DFT results

Within r2SCAN+rVV10, tetragonal potassium gallium disulfide (KGaS$_{2}$) (I$\bar{4}$2d, #122) is found to have an energy of formation of -1.2 eV per atom.